According to r2SCAN+rVV10, Si(OEt)4 adsorbed on bare MgO(100) (coverage 0.71 per nm², intact) has a deformation energy of the substrate of 0.71 eV, an adsorbate preparation energy of 3.89 eV, an interaction term of the adsorption energy, with adsorbate and surface in their deformed geometries of -6.77 eV and a ΔE_c,nl on adsorption (nonlocal dispersion term) of -0.81 eV.